DFT results

Compound	Space group	Case	Theory	Remark	Rigid ΔW_sep per Zr atom (doped minus pure crystal) [eV]	Theoretical cohesive strength for rigid-block separation [GPa]	Relative change in maximum cleavage stress compared with the pristine crystal [%]
molybdenum	Im-3m	(100) cleavage through a layer of substitutional Zr on Mo sites, Zr areal density 2.52 nm⁻², i.e. 1 per 4 in-plane primitive cells, uncharged cell, interlayer spacing 1.58 Å at the cut	r2SCAN	not checked against measurements; r2SCAN probably overstates the clean faces' magnetism	-1.19	39.8	-7.3